Compound & System & Theory & Remark & Gibbs free energy barrier at 25 °C (largest rise from the reactants or any preceding minimum) [kJ mol⁻¹] & log10 of the reaction rate per bond in 1/s from the Eyring equation at 25 °C with 1 M etchant \\
\hline
aqueous reaction between the OH⁻ anion and Si(SiH$_{3}$)F$_{2}$-H (a cluster analogue of silicon) that breaks the Si–H bond & associative pathway, 3 additional explicit waters, etchant concentration 1 mol/L & PBE0-D3(BJ)/SMD//B3LYP-D4 & this method missed its lab check & 62.6 & 1.8 \\